Computed values

formula & symmetry & system & theory & remark & result \\
\hline
Ti2PdSi2 & P4/mbm, #127 & - & MS-B86bl & - & mean density of states in a window of roughly ±0.2 eV centred on E_F 0.491 states/eV per atom \\
NiWP2 & P6_3/mmc, #194 & (10-10) face, 11.5 Å film & r²SCAN & - & electron work function 5.07 eV \\
Ba2AgIn2 & C2/m, #12 & Mg dopant on an In site (Mg_{In}) (3-fold site), 1 in 12 & HSE & - & ΔE_sub 0.76 eV \\
K2Te3 (potassium tritelluride) & Pnma, #62 & S dopant on a Te site (S_{Te}) (6-fold site), 1 in 24 & PET-OMat-S (machine-learned potential) & - & ΔE_sub 0.27 eV \\
TaSn2PtSe8 & Pm, #6 & 2D form, 2 layers & r²SCAN+D3(BJ) & - & computed energy gap 0.00 eV \\
TaMo6 & R-3m & (10-11) surface, 7.6 Å film & BEEF-vdW & doubtful: it includes the strain energy of another functional's geometry & surface formation energy 3.24 J m⁻² \\
Mn2IrN & P-6m2 & (11-20) surface, 9.2 Å film & HSEsol & doubtful: this k-mesh is coarse for a metal & electron work function 4.22 eV \\
SrMgPtGa2 & Imm2, #44 & (100) face, 4.4 Å film & HSE03 & doubtful: it includes the strain energy of another functional's geometry & surface formation energy 0.82 J m⁻² \\
CoPtSe4 & - & neutral Co vacancy defect (v_{Co}) in a sheet, 36-atom cell & GGA-PBEsol & - & mean density of states in a window of roughly ±0.4 eV centred on E_F 0.485 states/eV per atom \\
IrRhNi2Al4 & P4/mmm, #123 & (110) face, 6.2 Å film & r²SCAN & - & electron work function 4.84 eV \\
Pt2PTe3 & P-3m1, #164 & - & HSE12 & - & mean density of states in a window of roughly ±0.4 eV centred on E_F 0.220 states/eV per atom \\
BaSr3N2FBr & P2/m, #10 & - & HSE & - & volume 22.9 Å^3/atom \\
Mg3AgIn12 & P4/mmm, #123 & neutral Ag antisite on the Mg site (Ag_{Mg}) (site 2 of 2), 32-atom cell, from the pure elements & GGA-PBEsol & - & formation energy 0.49 eV \\
LuHOSe & P2_1/m, #11 & (010) face, 3.9 Å film & r²SCAN & - & electron affinity χ 1.81 eV \\
Se2O & C2 & - & M06-2X & - & median energy of optical excitations 7.459 eV \\
ScHfRuIr & Imm2, #44 & - & GGA-PBEsol & - & Debye temperature from elastic constants 352.4 K \\
CuPtF6 & R-3 & (10-10) surface, 7.2 Å film & HSE & - & valence band maximum below the vacuum level 9.53 eV \\
Ru2Ir3Zn & P4/mmm & - & DFT-LDA & - & computed energy gap 0.00 eV \\
Sc2Pd4ZnIn & R-3m & (10-10) surface, 6.5 Å film & r²SCAN & - & mean density of states in a window of roughly ±0.2 eV centred on E_F 0.505 states/eV per atom \\
Zr2TiGa2 & P4/mbm, #127 & (100) face, 7.0 Å film & PET-OMat-S (machine-learned potential) & - & surface formation energy 1.95 J m⁻² \\
HfTa3Pt4Si4 & Pm, #6 & - & HSE & - & ΔE_f -0.95 eV/atom \\
BaMnFeP2 & I-4m2, #119 & - & MACE-MPA-0 (machine-learned potential) & - & volume 18.3 Å^3/atom \\
Mg5NbO6 & C2/m, #12 & - & LDA (VWN) & - & mean density of states in a window of roughly ±0.4 eV centred on E_F 0.565 states/eV per atom \\
Ca2Cu4ZnGa3 & P-4m2, #115 & - & GGA-PBEsol & - & mean density of states in a window of roughly ±0.4 eV centred on E_F 0.461 states/eV per atom \\